Ni7Si (100) in Fm-3m, #225 by r²SCAN → surface energy 2.50 J/m2
ScMg2Au3 in P-3m1, (10-13) surface by r²SCAN → surface energy 1.08 J/m2
CoSn in P6/mmm, (10-10) surface, no spin by GGA-PBEsol → surface energy 1.50 J/m2
BiSc3S6 in P21/m, (101) surface by r²SCAN+rVV10 → surface energy 0.62 J/m2
Pd9SbTi2 (113) in P4/mmm, #123 by r²SCAN → surface energy 1.52 J/m2
CoIr8 in I4/mmm, (301) surface by r²SCAN → surface energy 2.42 J/m2
BrFTl (111) in P4/mbm, #127 by r²SCAN+rVV10 → surface energy 0.20 J/m2
N32Nb31Sc (100) in Pm-3m, #221 by GGA-PBEsol → surface energy 1.27 J/m2